{"compound": "V_Ge near the interface of SiO2 on strain-relaxed Si0.25Ge0.75(001)", "system": "9.0 Å from interface 2 on the Si0.25Ge0.75 side, at a site with 3 Ge and 1 Si nearest neighbours", "method": "HSE06", "remark": "one site in one model; a nearby site is lower; a lower state of another sort isn't counted; this method missed its lab check", "energy of the 0/-1 transition level relative to the valence-band edge of Si0.25Ge0.75 [eV]": 0.17, "distance below the Si0.25Ge0.75 CBM of the Fermi level at which charge states 0 and -1 have equal formation energy [eV]": 0.66, "0/-1 CTL referenced to the VBM of amorphous SiO2 [eV]": 4.53, "EC − Et (0/-1, a-SiO2) [eV]": 2.94}
{"compound": "monoclinic ZrO2", "space_group": "P2_1/c", "system": "F_{O}-Sr_{Zr} associate, charge -1, on the O site with 3 Zr at 2.05 to 2.16 Å, atom: F with 2 Zr at 2.09 to 2.23 Å, 1 Sr at 2.31 Å and 3 O at 2.45 to 2.69 Å, part of the defect", "method": "r2SCAN", "ground-state q_Bader(F) [e]": -0.80}
{"compound": "interstitial H close to the interfaces between SiO2 and both polar basal faces of 4H-SiC (model 3)", "system": "Si-face (0001) 4H-SiC/a-SiO2 interface 1, 1.4 Å on the SiO2 side, bonded to 1 C in the +1 state and to 1 C in the -1 state", "method": "TASK", "remark": "one site in one model; shallow levels aren't counted; its rebonding leaves an atom further out short of a bond", "favored charge state with the Fermi energy at the 4H-SiC VBM [e]": 1, "equilibrium defect charge with EF aligned to the bottom of the conduction band of 4H-SiC [e]": -1}
{"compound": "Si", "space_group": "P6_3/mmc", "system": "substitutional V on the Si site at the I3 (T2) (0001) stacking fault, charge state +1", "method": "r2SCAN", "remark": "not checked against measurements; the charge may not stay on the guest; the cell has no gap, so the charge may not stay on the guest", "segregation energy at the site closest to the fault plane (negative = bound) [eV]": 0.039, "minimum segregation energy among sites near the fault, negative if attractive [eV]": 0.010}
{"compound": "gas-phase oxidative addition of CH4 to Rh(Me-amd)(CO)2 to give RhH(Me-amd)(CH3)(CO)2", "system": "Me-amd: N,N'-dimethylacetamidinate", "method": "transition-state theory with Eckart tunneling on ωB97M-V//ωB97X-D3(BJ)", "remark": "this method missed its lab check on rates; may be far slower at low pressure", "log10 of the reaction efficiency k/k_coll at 100 °C in the high-pressure limit": -26.1, "log10 of the reaction efficiency k/k_coll at 200 °C in the high-pressure limit": -21.4, "log10 of the reaction efficiency k/k_coll at 300 °C in the high-pressure limit": -18.3, "log10 of the reaction efficiency k/k_coll at 400 °C in the high-pressure limit": -16.0}
{"compound": "pristine Mo(110)", "system": "band of the Pt-C stretch of CH3 bonded to two Mo and Pt (mixed with the Pt-C stretch of CH3 bonded to Pt; one mode per cell) at the reacting site after the step Pt(MeCp)Me3 → Pt(MeCp)Me2* + Me*, in-plane cell area of 1.1 nm²", "method": "r²SCAN+rVV10", "remark": "such values missed their lab check in r2SCAN+rVV10; other bonds also changed, which the equation doesn't show; the product may have lower forms", "harmonic wavenumber [cm^-1]": 499, "vibrational wavenumber in the harmonic approximation with hydrogen exchanged for deuterium [cm^-1]": 454}
{"compound": "amorphous In-Ga-Zn oxide (In:Ga:Zn = 1:3:2)", "system": "O atom (bonded to 2 Ga and 1 Zn; 2.76 Å from the defect) (the lower in coupling of 2 such) at an O vacancy (charge 0; the missing O was bonded to 1 In and 2 Ga; nearest metals Ga at 1.6 Å, Ga at 1.8 Å, In at 2.5 Å, Ga at 3.0 Å and Zn at 3.2 Å)", "method": "HSE06 on r²SCAN geometries", "remark": "such values missed their lab check; a learned potential made the glass", "nuclear quadrupole coupling constant C_Q of ¹⁷O [MHz]": 4.71}
{"compound": "the aqueous cleavage of the Sn-O bond of Sn(OH)3-OIn(OH)2(H2O) (a cluster model of an oxide of In, Ga, Zn or Sn, such as IGZO or ITO) by H2O2 (keeping its O-O bond)", "system": "3 further explicit waters, etchant at 1 mol/L, a path on which the metal first binds the new group", "method": "LC-ωPBE-D3(BJ)/SMD//B3LYP-D4", "remark": "this method missed its lab check; the change with temperature is unreliable; the metal has fewer neighbors than in many solids, so may react far more easily than its film; the metal may hold too few waters; ωB97M-V's barriers on metals are below measured ones; forms with a further bridge, which can be much lower, were left out", "lg(k/s⁻¹) per bond from Eyring theory at 80 °C and c(etchant) = 1 mol/L": 5.3}
{"compound": "intermediate in the insertion channel leading to MoO2(GeH2Cl)Cl in the gas-phase MoO2Cl2 + GeH2 reaction", "system": "singlet spin state, old bonds retained alongside the new", "method": "PBE0-D3(BJ)//ωB97X-D3(BJ)", "remark": "not checked against measurements", "H(298 K) − ΣH(free reactants, 298 K) [kJ/mol]": -141.1}
{"compound": "gas-phase dissociative electron attachment e⁻ + Nb(vinyl)F4 → Nb(vinyl)F3⁻ + F", "method": "CCSD(T)//ωB97X-D3(BJ)", "remark": "not checked against measurements; a ground state's spin is unsure", "Eth (thermochemical, 0 K) [eV]": 4.18}
{"compound": "C", "space_group": "Fd-3m", "system": "As_{C}-C_{i} associate, charge +2, spin 1/2, about Cs symmetry, nucleus: C with 3 C at 1.31 to 1.40 Å, part of the defect, 1.31 Å from the atom with the most spin", "method": "HSE06", "principal ¹³C hyperfine coupling constant of smallest magnitude [MHz]": -20.5, "middle principal component of the carbon-13 HFC tensor (ordered by magnitude) [MHz]": -23.4, "largest-magnitude principal value of the ¹³C hyperfine tensor [MHz]": -29.2, "core-polarization contribution to the ¹³C isotropic hyperfine coupling constant [MHz]": 1.61}
{"compound": "bare Ru(0001)", "system": "surface Ru atom (bonded to 9 Ru, and to O of the adsorbate; 0.1 Å above the adsorbate-free surface's top heavy atom; one of 2 alike) beside intact adsorbed (3-aminopropyl)triethoxysilane, coverage 0.63 per nm²", "method": "r²SCAN on r²SCAN+rVV10 geometries", "ground-state partial charge on Ru from Bader analysis [e]": 0.07, "Bader atomic charge q(Ru) in the core-hole final state, hole charge counted [e]": -0.20}